Simulation summary

amorphous SiO2 with 4.1 OH per nm², band of the Si-O stretch of OH bonded to Si (mixed with the bend of OH bonded to Si; motion of the slab's own bonds; the 2nd highest in wavenumber of 3 such; one mode per cell) at the reacting site after the step O-H* + SiMe3Cl → O-SiMe3* + HCl, 1.5 nm² cell; r2SCAN+rVV10 (remark: one small patch, and a learned potential made the glass; the product may have lower forms); d_avg of the bonds involved in the stretching mode: 1.595 angstrom; Cartesian interatomic force constant along the bond: 31.9 eV/Å²; proportion of the band due to the named motion: 50 %
O-precovered Ru(0001) (5.9 O per nm²) with adsorbed CH3, 1.02 nm² cell; r2SCAN+rVV10//rev-vdW-DF2 (remark: the same calculation in rev-vdW-DF2 missed its lab check on clean surfaces); adsorption energy (negative values indicate binding): -2.06 eV; E_ads − E_ads(clean surface), positive if weaker: 0.41 eV
gas-phase abstraction Ta((CH3)3CN)(N(CH3)2)3 + OH → Ta(CH3C(CH2)(CH3)N)(N(CH3)2)3 + H2O; transition-state theory with Eckart tunneling on ωB97M-V//ωB97X-D3(BJ) (remark: not checked against measurements; overstated, as the saddle lies below the reactants; the pair may be trapped as a complex); log10(k∞/cm³ molecule⁻¹ s⁻¹) at 100 °C: -12.4; log10(k∞/cm³ molecule⁻¹ s⁻¹) at 200 °C: -12.5; log10(k∞/cm³ molecule⁻¹ s⁻¹) at 300 °C: -12.6; log10(k∞/cm³ molecule⁻¹ s⁻¹) at 400 °C: -12.6
missing O atom near the interface of noncrystalline SiO2 with the β-Ga2O3(-201) surface, 1.7 Å into the β-Ga2O3 from interface 1, at a site bonded to 3 Ga; DFT-HSE06 (remark: one site in one model; this method missed its lab check); isotropic 69Ga hyperfine splitting constant of the atom bearing the most spin density, in the +1 charge state: 5528.7 MHz
the gas-phase ligand exchange RhF6 + Ga(CH3)3 → Rh(CH3)F5 + Ga(CH3)2F; r2SCAN-D4//ωB97X-D3(BJ) (remark: not checked against measurements; one step's saddle wasn't found in DFT); transition-state enthalpy (298 K, quartet, step 1 of 2) relative to infinitely separated reactants: -248.4 kJ mol⁻¹
gaseous MoMeCl5, name: pentachloro(methyl)molybdenum; G0W0@ωB97X-D3(BJ)//ωB97X-D3(BJ) (remark: not checked against measurements); BE of occupied level 7 (levels counted from the highest, degeneracies grouped): 12.9 eV; BE of occupied level 8 (levels counted from the highest, degeneracies grouped): 13.4 eV; BE of occupied level 9 (levels counted from the highest, degeneracies grouped): 13.8 eV; BE of occupied level 10 (levels counted from the highest, degeneracies grouped): 14.1 eV; BE of occupied level 11 (levels counted from the highest, degeneracies grouped): 14.2 eV; BE of occupied level 12 (levels counted from the highest, degeneracies grouped): 15.0 eV
surface reaction AlH(CH3)2(ads) → Al(CH3)2(ads) + H(ads) on Al/Ir-terminated IrAl(110) initially covered with 9.8 F adatoms per nm², 1.02 nm² cell; rev-vdW-DF2 (remark: this method missed its lab check on clean surfaces' barriers; the surface itself rearranges; the layer rearranges into a higher form than its reference, and a lower one may exist; an adsorbed state may be short-lived; it may split as it lands; the layer has a lower arrangement that the search missed; the saddle has no imaginary mode on a rigid slab; the search may have missed a lower arrangement of the layer; may include a further rebuilding of the surface); activation energy from the adsorbed reactant: 0.31 eV
gas-phase abstraction Mo(PhMe)2 + OH → Mo(cyclo[C(CH2)CHCHCHCHCH])(PhMe) + H2O; ωB97X-D3(BJ); Hirshfeld stockholder charge on the first product's molybdenum atom: 0.39 e; newly formed O–H bond distance in product 2: 0.96 angstrom; BO_Mayer(O–H) of the new bond in product 2: 1.00; Hirshfeld charge at the O center of the second product: -0.33 e
Co2Si (Pnma), randomly placed Si atoms on Co sites, 3.1 per 100 lattice sites, or 5% of the Co sites, begun with parallel moments; DFT-PBEsol; D_calc: 7.66 g/cm3; volume change relative to the perfect crystal with the same number of lattice sites (uncertainty at least 0.5 percentage points): 1.1 %
clean Ir(111) surface, band of the bend of CH bonded to two C and Ir (mixed with the C-C stretch of CH bonded to two C and Ir; the 2nd highest in wavenumber of 5 such; 2 modes per cell) at the reacting site before the step C5H5* + H* → CpH (earlier: CpH dissociates at a bond to H), 1.0 nm² cell; DFT-PBEsol (remark: not checked against measurements); IR intensity per cell with the field normal to the surface: 0.0 km/mol
am-Ga2O3, O atom (bonded to 3 Ga; 2.81 Å from the defect) at an O vacancy (charge +2; the missing O was bonded to 3 Ga; nearest metals Ga at 2.4 Å, Ga at 2.7 Å, Ga at 2.8 Å, Ga at 3.0 Å and Ga at 3.0 Å); LAK on r2SCAN geometries (remark: such values missed their lab check; a learned potential made the glass); ¹⁷O NMR quadrupolar coupling parameter C_Q: 4.86 MHz
unpassivated Si(100) with a p(2×2) buckled-dimer reconstruction, reaction GaEt3 → GaEt2* + Et* (dissociative adsorption), 1.18 nm² cell; HSE06-D3(BJ)//r2SCAN+rVV10 (remark: its k-points omit Γ, so the gap may be too wide); computed thin-slab band gap including surface states before the reaction: 0.80 eV; pre-reaction HOMO level of the slab relative to E_vac: -5.50 eV; slab LUMO energy relative to vacuum before the reaction step: -4.70 eV; computed electronic gap of the thin slab model with its surface states after reaction and before any product desorbs: 0.98 eV
diamond-cubic Ge, defect pair of substitutional N and substitutional C, net spin 1 μB at charge -2 and 0 μB at charge -3; DFT-HSE06 (remark: it has rearranged away from the named sites; one charge is never the lowest (negative U); other motions may carry the capture; depends on the cell's size; such barriers missed their lab check, and real ones can be far lower); Marcus barrier height for hole trapping at the defect with charge -3: 0.65 eV
interstitial gallium near the interface between amorphous SiO2 and amorphous InGaZnO4 in model 2, 0.5 Å into the amorphous InGaZnO4 from interface 2, bonded to 5 O at charge +3, bonded to 1 In + 3 O at charge +1, Fermi level at the VBM of amorphous InGaZnO4, against α-Ga; DFT-r2SCAN (remark: one site in one model; includes a wider rearrangement of the stack; not converged with the cell's size; not checked against measurements); formation energy of the +1 charge state: -1.66 eV
amorphous gallium-zinc oxide (2:1 Ga:Zn), Ga atom (neighbours O at 1.82, 1.83 and 1.86 Å; H at 1.60 Å; nearest metal Ga at 2.95 Å; 1.6 Å from the defect) at an O vacancy holding two H (charge 0; as two H on metals; the missing O was bonded to 2 Ga and 1 Zn; nearest metals Ga at 1.7 Å, Ga at 1.9 Å, Zn at 2.0 Å, Zn at 3.0 Å and Ga at 3.1 Å); LAK ΔSCF on r2SCAN geometries (remark: not checked against measurements; a learned potential made the glass); core-electron binding energy shift ΔCEBE of Ga 2p from the Ga mean in the defect-free film: -0.04 eV
amorphous indium gallium zinc oxide with an atomic ratio of In:Ga:Zn = 4:1:1, O atom (bonded to 3 In and 1 Zn; 3.49 Å from the defect) at an O vacancy (charge +2; the missing O was bonded to 2 In and 1 Zn; nearest metals In at 2.3 Å, Zn at 2.4 Å, In at 2.6 Å, Zn at 2.9 Å and In at 3.1 Å); HSE06 on r2SCAN geometries (remark: such values missed their lab check; a learned potential made the glass); ¹⁷O NMR quadrupolar coupling parameter C_Q: -0.89 MHz
amorphous indium gallium zinc oxide with an atomic ratio of In:Ga:Zn = 10:1:1, In atom (bonded to 6 O; to 5 O without the defect; 2.31 Å from the defect) at interstitial H (charge -1; as a hydroxyl; nearest metals In at 2.3 Å, Zn at 2.4 Å, In at 2.5 Å, In at 2.7 Å and In at 2.9 Å); LAK on r2SCAN geometries (remark: such values missed their lab check, which had only other elements; a learned potential made the glass; it may ionize in a larger cell; metals trap two of the electrons, and in HSE06 such forms are almost never as stable as charge +1; includes a lasting rearrangement of the glass); ¹¹⁵In quadrupole coupling C_Q (eQV_zz/h): 369 MHz
monoclinic HfO2, defect pair of a Zr-for-Hf substitution and a Ti-for-Hf substitution, charge -1, spin 1/2, about C1 symmetry; r2SCAN on HSE06 geometries; net unpaired spin on all hafnium atoms combined: 0.03 electrons; net unpaired spin on all oxygen atoms combined: 0.08 electrons; net unpaired spin on all titanium atoms combined: 0.88 electrons; net unpaired spin on all zirconium atoms combined: 0.01 electrons
4H-SiC (P63mc), Mg on Si's site next to interstitial H, on the quasi-cubic site of Si, net spin 2 μB at charge +1 and 1 μB at charge 0, in a metastable form at charge +1; DFT-HSE06 (remark: such values missed their lab check); luminescence band width at 0 K for capture of an electron by the defect with charge +1: 0.32 eV
hafnium zirconium oxide HfZrO4 (Pc), defect pair of an O monovacancy and a W-for-Hf substitution, polar orthorhombic phase, Hf and Zr in alternate (001) planes, charge +3, spin 1/2, on the O site with 2 Hf and 2 Zr at a mean 2.19 Å, about C1 symmetry, nucleus: O with 1 W at 1.81 Å, 1 Hf at 2.38 Å and 1 Zr at 2.40 Å, 1.81 Å from the atom with the most spin; DFT-HSE06; smallest-magnitude principal value of the ¹⁷O hyperfine tensor: -0.39 MHz; oxygen-17 hyperfine interaction tensor eigenvalue with the middle absolute value: 4.21 MHz; ¹⁷O A-tensor eigenvalue of largest magnitude: 8.54 MHz; A_iso^core(¹⁷O): -4.45 MHz
nickel silicide Ni2Si (Pnma), Fe interstitial; RPBE on r2SCAN geometries (remark: not checked against measurements; it pushes an atom of Ni off its site); E_sol(Fe) vs. bulk Fe: 3.15 eV
corundum (Al2O3), defect pair of a Zn-for-Al substitution and a Hf-for-Al substitution, charge -1, spin 1/2, about C1 symmetry, nucleus: Al with 6 O at 1.81 to 2.00 Å, 3.27 Å from the atom with the most spin; DFT-HSE06; ²⁷Al nuclear quadrupole coupling constant (NQCC): -3.85 MHz; EFG asymmetry (Vxx − Vyy)/Vzz: 0.76; spin density integrated over the atom's Voronoi cell: 0.007 electrons; s-projected spin magnetization within the atom's PAW sphere: 0.001 electrons; local p-channel spin population (PAW-sphere projection): 0.001 electrons; d-orbital spin population in the atom's PAW sphere: 0.002 electrons
diffusion of the pair of substitutional S and a vacancy on Si sites along the coincidence interface of C54 TiSi2(001) with Ru(0001), matched at 1:3 surface cells, rotated by 29.9°, Ru strained by 2% and 1.4%, with a the shortest axis and c the longest; RPBE (remark: the same calculation in r2SCAN missed its lab check; an idealized interface); migration activation energy Ea,m parallel to [110]: 0.46 eV; migration energy barrier for the in-plane direction perpendicular to [110]: 0.46 eV; lowest activation energy for migration along the boundary minus that in the bulk: -0.43 eV; migration barrier in the easiest direction minus the bulk's, plus the segregation energy: -0.71 eV
single silver adatom at the B-type step edge, with its triangular microfacet, on zinc (0001); transition-state theory on PBEsol with r2SCAN+rVV10's prefactor (remark: the same calculation in r2SCAN+rVV10 missed its lab check on barriers; only a scale, as the barrier is under 3 kT); k_hop,down per path (T = 100 °C): 1e+11 s⁻¹; k_hop,down per path (T = 250 °C): 2.3e+11 s⁻¹; k_hop,down per path (T = 400 °C): 3.5e+11 s⁻¹
substitutional scandium impurity at the Σ5 (210)[001] symmetric tilt grain boundary in face-centered cubic copper, one Sc atom per 0.14 nm² of boundary, pulled along its normal at 0 K with the lateral lattice held, 30-site bicrystal 3.6 Å across at its narrowest with boundaries 12 Å apart, strain counted from the clean bicrystal's length, tension positive; DFT-r2SCAN (remark: not fully relaxed; a rearranged structure's, as it has already given way in part); normal stress at 30% strain: 7.2 GPa
hafnium boride HfB2 (P6/mmm), F hopping between interstitial positions; RPBE on rescaled r2SCAN geometries (remark: not checked against measurements); Em (3D diffusion, without ZPE): 1.87 eV; migration energy Em for three-dimensional diffusion including r2SCAN ZPE: 1.83 eV
Ta diffusion along the Σ3 (112)[1-10] symmetric tilt grain boundary in bcc Mo; DFT-PBEsol (remark: the same calculation in r2SCAN missed its lab check); ΔE for moving the solute from its most stable bulk Mo site to the segregation site (negative = downhill): 0.04 eV
Sn on Zr's site in amorphous Ru50Zr50, mean over sites; DFT-r2SCAN (remark: not checked against measurements; a learned potential made the glass; only 1 site gave a value; sites were chosen for an easy hop of the host's atom); attractive interaction energy with a neighbouring Zr vacancy (negative if repulsive): 0.20 eV; hopping barrier to a neighbouring vacant Zr site: 0.31 eV
monoclinic ZrO2 (P21/c), F on O's site next to Ti on Zr's site, in its lowest form at each charge; DFT-HSE06 (remark: not checked against measurements); ΔE_form at ε_vol = -1.5% (hydrostatic), q = +1, EF at VBM: -103 meV; ΔE_form at ε_vol = +1.5% (hydrostatic), q = +1, EF at VBM: 82 meV; change in defect formation energy at -2% biaxial strain in the (001) plane for charge state +1, with the Fermi level at the VBM: -315 meV; change in defect formation energy at +2% biaxial strain in the (001) plane for charge state +1, with the Fermi level at the VBM: 179 meV; ΔEf (q = +1, EF = E_VBM) at -1% strain under uniaxial stress along [100]: -52 meV; ΔEf (q = +1, EF = E_VBM) at +1% strain under uniaxial stress along [100]: 50 meV
clean (111) surface of Cu2O, C atom (bonded to H and 2 O) of intact adsorbed HCOOH, coverage 0.81 per nm²; r2SCAN ΔSCF on r2SCAN+rVV10 geometries (remark: its lab check passed, but had no case like this; another termination may be more stable; the surface is metastable, as it has a lower form; partly dissociated, with a bond stretched by over 18%; includes a rearrangement of the slab; less sure, as electrons probably drifted into a level that the hole pulls down); C 1s BE (vs. E_vac of the adsorbate-free surface, one-point calibration to experiment): 293.04 eV
two WSSe layers sliding from AbA BcB to AbA CaC stacking, the top one S-W-Se and the bottom one Se-W-S from below, at -4% biaxial strain, sites lettered from the bottom, anions in capitals; DFT (LDA) (remark: the same calculation in r2SCAN+rVV10 missed its lab check); shear DW width (FK model): 4.46 nm
bare Rh(111) surface, ordered monolayer of the carboxylic acid C13H23F3O2 (R-COOH → RCOO* + ½ H2, R = 12,12,12-trifluorododecyl), 4.6 molecules per nm², 2 per cell; optB88-vdW on rev-vdW-DF2 geometries (remark: this kind of calculation missed its lab check; such changes were mostly too negative; noisy by about 0.05 eV); change in work function after coating (Δφ): 0.11 eV